crystal, system, method, breaking Nb–Cl bond length [Å], Mayer bond order for the Nb-Cl bond being cleaved, breaking H–O bond length [Å], Mayer bond order for the H-O bond being cleaved, incipient Nb–O bond distance [Å], Mayer bond order of the forming Nb-O bond
activated complex in the gas-phase protolytic reaction between NbCl₅ and CH₃CH₂OH that yields Nb(CH₃CH₂O)Cl₄ and HCl, singlet path, ωB97X-D3(BJ), 2.72, 0.52, 1.35, 0.26, 1.98, 0.73